Li2CrHO2 (P-3m1); r2SCAN; ΔH$_{f}$ -1.77 eV/atom
ScTiIn$_{2}$ (P4/mmm); r2SCAN; ΔH$_{f}$ -0.40 eV/atom
BaSrCrWO6 (F-43m); r2SCAN; ΔH$_{f}$ -2.79 eV/atom
KSbCl6 (Fm-3m); r2SCAN+rVV10; ΔH$_{f}$ -1.20 eV/atom
Sc$_{6}$IrTe$_{2}$ (P$\bar{6}$2m); r2SCAN; ΔH$_{f}$ -0.91 eV/atom
LaNiO3 (Pnma); r2SCAN; ΔH$_{f}$ -2.49 eV/atom
Cu$_{2}$HgHfTe$_{4}$ (P$\bar{4}$2m); r2SCAN+D3; ΔH$_{f}$ -0.41 eV/atom
Li$_{2}$MnGe (P4/nmm); PBE; ΔH$_{f}$ -0.25 eV/atom
LaMn$_{2}$P$_{2}$ (I4/mmm); r2SCAN; ΔH$_{f}$ -1.05 eV/atom
U$_{2}$Si (Pnma); r2SCAN; ΔH$_{f}$ -0.31 eV/atom
caesium hydrogen sulfate (P1̄); r2SCAN+rVV10; ΔH$_{f}$ -1.71 eV/atom; vs expt.: CsHSO4 (P21/c): formation enthalpy -274 kcal/mol (298 K)
Ta$_{4}$Cu$_{5}$Al$_{3}$ (Amm2); PBE; ΔH$_{f}$ -0.19 eV/atom